| Formula | Case | Functional | Remark | Result |
|---|---|---|---|---|
| monoclinic-phase (001) HfO₂ on top of a-SiO₂ | O atom (bonded to 2 Hf at 1.91 to 1.95 Å with an angle of 141°; 5.1 Å from the defect's centre; 1.0 Å into the monoclinic HfO2 from the interface) at interstitial H (charge -1; 4.2 Å into the monoclinic HfO2 from the interface) in a stack | PBEsol ΔSCF on HSE06 geometries | atoms' shifts narrowly missed their lab check; one small model of the interface | change in the same atom's O 1s binding energy on introducing the defect -0.25 eV; contribution of initial-state effects to the oxygen 1s XPS shift compared with the same atom without the defect -0.24 eV; core-hole screening contribution to the O 1s shift with respect to the same atom in the absence of the defect -0.01 eV |
| gaseous Mo(OAc)2 | name: bis(acetato)molybdenum | G0W0@ωB97X-D3(BJ)//ωB97X-D3(BJ) | not checked against measurements | binding energy of occupied level 7 counted down from the HOMO, degenerate levels counted once 11.8 eV; binding energy of occupied level 8 counted down from the HOMO, degenerate levels counted once 12.5 eV; binding energy of occupied level 9 counted down from the HOMO, degenerate levels counted once 14.1 eV; binding energy of occupied level 10 counted down from the HOMO, degenerate levels counted once 14.6 eV; binding energy of occupied level 11 counted down from the HOMO, degenerate levels counted once 16.1 eV; binding energy of occupied level 12 counted down from the HOMO, degenerate levels counted once 16.2 eV |
| adsorbate-free (100) surface of Si₀.₅Ge₀.₅ with p(2×2)-ordered tilted dimers | surface Ge atom (bonded to Si and 3 Ge, and to W of the adsorbate; 1.7 Å below the adsorbate-free surface's top heavy atom) beside reacted WF6 (split into F5W (on Ge and Si) and F (on Si)), areal coverage of 0.82 per square nanometer | r²SCAN on r²SCAN+rVV10 geometries | one random arrangement of the alloy; other products may be lower; less sure, as electrons probably drifted into a level that the hole pulls down | net Bader charge of the core-ionized germanium atom, core-hole charge included -0.64 e |
| non-crystalline Ga-Zn oxide of metal composition Ga:Zn = 1:2 | O atom (bonded to 1 Ga and 2 Zn; 3.23 Å from the defect) at interstitial H (charge +1; as a hydroxyl; nearest metals Zn at 2.5 Å, Ga at 2.5 Å, Zn at 2.6 Å, Zn at 2.9 Å and Zn at 3.1 Å) | r2SCAN | such values missed their lab check; a learned potential made the glass | ¹⁷O QCC (C_Q) 3.37 MHz; η (EFG) 0.32 |